Simulation summary

Formula & System & Functional & Nearest-neighbour H–Ru spacing (minimum) [Å] & Bader charge of the H solute [e] & Hydrogen solute atomic volume from Voronoi tessellation [Å³] \\
\hline
interstitial-site H at the 70° asymmetric boundary joining (10 -6 -4 1) and (8 -6 -2 -9) grain surfaces in Ru (hcp) & site ranked 1 of 112 from the most stable by a learned potential, 0.99 solute atoms per nm² & DFT (r2SCAN) & 1.86 & -0.25 & 10.4 \\